Formula, System, Functional, Remark, Result
"tetragonal P42/nmc phase of ZrO2 with Y (12.5% of cation sites) and Ge (6.25% of cation sites), charge-balanced by vacancies on 3.12% of the O sublattice", "cell and ions relaxed to zero stress, single Zr26Y4Ge2O62 SQS cell", HSE, "not checked against measurements; the tetragonal cell is distorted, and is tetragonal only on average", computed bandgap (counting any defect levels) 5.62 eV
monoclinic (P21/c) Hf0.5Zr0.5O2 with La on 12.5% of the cation sites and Ta on 12.5% of the cation sites, "stress-free, one quasi-random Hf12Zr12La4Ta4O64 cell", HSE06 on r²SCAN+rVV10 geometries, not checked against measurements, computed bandgap (counting any defect levels) 4.86 eV
the 180° domain wall on (010) in polar orthorhombic (Pca21) HfO2, "with the tetragonal pattern reversed and the polar layers shifted by half a cell, strained across the polar axis by 0% along a and +1.5% along b", r²SCAN+rVV10, not checked against measurements, "computed bandgap (of a single domain, on the supercell's k-mesh) 4.96 eV; computed bandgap (with the walls, on the supercell's k-mesh) 4.30 eV; valence band maximum referenced to the monodomain VBM 0.45 eV; CBM shift with respect to the single domain -0.21 eV"
polar orthorhombic (Pca21) Hf0.5Zr0.5O2, "(111) thin film, 0% epitaxial strain, one Hf16Zr16O64 SQS supercell, lowest unconstrained path found for ferroelectric switching of 32 f.u.", HSE06 on r²SCAN+rVV10 geometries, -, computed bandgap (at the transition state) 5.72 eV